baddeleyite-type HfO2, point defect C_i, total spin moment of 0 μB in the +2 charge state and 1 μB in the +1 charge state by r²SCAN (remark: the host also self-traps holes; such barriers missed their lab check, and real ones can be far lower) -> classical h⁺ capture barrier (CCD curve crossing, q_initial = +1) 0.22 eV, Marcus barrier for valence-band hole capture by the +1 charge state 0.29 eV
diamond cubic Si (Fd-3m), nearest-neighbor H_i–Ag_Si pair, total spin moment of 1 μB in the -1 charge state and 0 μB in the -2 charge state by r²SCAN (remark: one charge would lose its carrier to a band; this level is far from its measurements; from an extrapolated curve; such barriers missed their lab check, and real ones can be far lower) -> classical electron trapping barrier from configuration-coordinate potential energy curves, defect charge -1 before capture 0.17 eV
wurtzite GaN (P6_3mc), point defect O_i, spin magnetic moments of 1 and 0 μB in charge states -1 and -2, respectively, metastable in charge state -1 by HISS (remark: one charge is never the lowest (negative U); such barriers missed their lab check, and real ones can be far lower) -> classical electron trapping barrier from configuration-coordinate potential energy curves, defect charge -1 before capture 0.04 eV, Marcus-theory energy barrier to electron capture, initial charge -1 0.13 eV, Marcus barrier for valence-band hole capture by the -2 charge state 0.20 eV
4H-CSi, point defect Be_C, at the k site of C, total magnetic moment 1 μ_B for q = +3 and 0 μ_B for q = +2 by HISS (remark: it has rearranged away from the named sites; a lower electronic state was found; from an extrapolated curve; such barriers missed their lab check, and real ones can be far lower) -> classical electron trapping barrier from configuration-coordinate potential energy curves, defect charge +3 before capture 0.85 eV
beta-N4Si3 (P6_3/m), point defect C_N, 3-fold Si-coordinated N site, mean distance 1.73 Å, total magnetic moment 0 μB for q = +1 and 1 μB for q = 0 by HSE (remark: one vibration describes it poorly; such barriers missed their lab check, and real ones can be far lower) -> classical electron trapping barrier from configuration-coordinate potential energy curves, defect charge +1 before capture 0.53 eV, classical h⁺ capture barrier (CCD curve crossing, q_initial = 0) 0.01 eV
monoclinic GaInO4Zn (P2/m), point defect Pt_Ga, ordered cation arrangement, net magnetization 1 μB (q = 0), 0 μB (q = -1) by r²SCAN (remark: such barriers missed their lab check, and real ones can be far lower) -> classical electron trapping barrier from configuration-coordinate potential energy curves, defect charge 0 before capture 0.18 eV, Marcus-theory energy barrier to electron capture, initial charge 0 0.17 eV, Marcus barrier for valence-band hole capture by the -1 charge state 0.09 eV